Computed values

At the r2SCAN meta-GGA level, the Ca-Fe-Al compound CaFe2Al10 [#63] shows a resistivity times mean free path along worst axis of 50.9 ×10⁻¹⁶ Ω m² and a spin polarisation of current of 75 %.
According to r2SCAN meta-GGA, the Ba-Al compound BaAl2 [#74] has a resistivity times mean free path along worst axis of 142 ×10⁻¹⁶ Ω m².
According to r2SCAN meta-GGA, Cu2SiSe3 [Imm2] has a resistivity times mean free path along worst axis of 899 ×10⁻¹⁶ Ω m².
According to r2SCAN meta-GGA, the Mg-Rh-Zn compound MgRh4Zn3 [#166] has a resistivity times mean free path along worst axis of 8.79 ×10⁻¹⁶ Ω m².
At the r2SCAN meta-GGA level, MgZr4Zn3 [P4/mmm] shows a resistivity times mean free path along worst axis of 44.8 ×10⁻¹⁶ Ω m².
According to r2SCAN+rVV10, the Ba-Ni compound BaNi [#194] has a resistivity times mean free path along worst axis of 63.7 ×10⁻¹⁶ Ω m².
At the r2SCAN meta-GGA level, the La-Sc-Pt-Al compound LaScPt2Al [#119] shows a resistivity times mean free path along worst axis of 32.4 ×10⁻¹⁶ Ω m².
According to r2SCAN meta-GGA, the scandium silver germanide ScAgGe [#187] has a resistivity times mean free path along worst axis of 146 ×10⁻¹⁶ Ω m².
At the r2SCAN meta-GGA level, the Ba-Pd-In-Ga compound BaPd2InGa [#129] shows a resistivity times mean free path along worst axis of 35.5 ×10⁻¹⁶ Ω m².
According to r2SCAN meta-GGA, Sc4Zr5 [I4/mmm] has a resistivity times mean free path along worst axis of 16.6 ×10⁻¹⁶ Ω m².
At the r2SCAN+rVV10 level, the cesium silver iridium chloride CsAg2IrCl8 [#2] shows a resistivity times mean free path along worst axis of 266 ×10⁻¹⁶ Ω m² and a spin polarisation of current of -99 %.
At the r2SCAN meta-GGA level, the La-Ag-Ga compound La8Ag2Ga [#12] shows a resistivity times mean free path along worst axis of 28.6 ×10⁻¹⁶ Ω m².
According to r2SCAN meta-GGA, the Sr-Pt-Zn compound Sr2Pt2Zn3 [#12] has a resistivity times mean free path along worst axis of 26.4 ×10⁻¹⁶ Ω m².
According to r2SCAN meta-GGA, the Sc-Hf-Zr compound Sc14HfZr [#38] has a resistivity times mean free path along worst axis of 30.6 ×10⁻¹⁶ Ω m² and a spin polarisation of current of 38 %.
At the r2SCAN+rVV10 level, the Ba-Rh-Cu compound Ba2RhCu [#160] shows a resistivity times mean free path along worst axis of 65.8 ×10⁻¹⁶ Ω m².
According to r2SCAN meta-GGA, the tantalum niobium copper silicide TaNb4Cu4Si4 [#87] has a resistivity times mean free path along worst axis of 31.9 ×10⁻¹⁶ Ω m².
At the r2SCAN meta-GGA level, the scandium palladium phosphide ScPd5P [#123] shows a resistivity times mean free path along worst axis of 28.1 ×10⁻¹⁶ Ω m².
At the r2SCAN+rVV10 level, 3R-NbSe2 [#160] shows a resistivity times mean free path along worst axis of 162 ×10⁻¹⁶ Ω m² and a spin polarisation of current of 28 %.
At the r2SCAN meta-GGA level, the Y-Sc-Zn compound YScZn2 [#123] shows a resistivity times mean free path along worst axis of 24.3 ×10⁻¹⁶ Ω m².
At the r2SCAN meta-GGA level, Nb9Pt4Ge [I4/mcm] shows a resistivity times mean free path along worst axis of 25.7 ×10⁻¹⁶ Ω m².
According to r2SCAN meta-GGA, Hf2Zr4Al3N3 [C2/c] has a resistivity times mean free path along worst axis of 21.8 ×10⁻¹⁶ Ω m².
At the r2SCAN+rVV10 level, La10As3Se7 [C2/m] shows a resistivity times mean free path along worst axis of 19.6 ×10⁻¹⁶ Ω m².
At the r2SCAN meta-GGA level, Ba2Au3Ga4Sb [P-4m2] shows a resistivity times mean free path along worst axis of 81.7 ×10⁻¹⁶ Ω m².
According to r2SCAN meta-GGA, the Hf-Mn-Pd compound Hf5Mn4Pd [#123] has a resistivity times mean free path along worst axis of 211 ×10⁻¹⁶ Ω m².